Simulation summary

compound  symmetry  theory  refractive index at long wavelengths  electronic permittivity  refractive index at 589 nm  birefringence at long wavelengths  birefringence at 589 nm  Abbe number
Am(NO3)(SO4)·3H2O  P21/m  r2SCAN+rVV10 shifted to the HSE06 gap  1.61  2.60  1.63  0.121  0.131  58